{"compound": "KPbMgCl6", "space_group": "P-31c", "method": "r2SCAN+rVV10", "conduction-band effective mass parallel to the ab plane [mₑ]": 14}